First-principles data

| Compound | Case | Method | Remark | Binding energy Eb of the oxygen 1s level with respect to the vacuum level of the surface without adsorbates (calibrated to one measured line) [eV] | XPS chemical shift of O 1s from the substrate component [eV] |
|---|---|---|---|---|---|
| dehydrated a-SiO2 (strained, exposed Si sites, 1.4 free OH nm⁻²) | O atom (bonded to C and Si; accepting an H bond from O; one of 3 alike) of intact adsorbed (3-aminopropyl)triethoxysilane, coverage 0.69 × 10¹⁴ cm⁻² | PBEsol ΔSCF on r2SCAN+rVV10 geometries | its lab check passed, but had no case like this; one small patch, and a learned potential made the glass; the surface is metastable, as it has a lower form | 538.24 | 0.06 |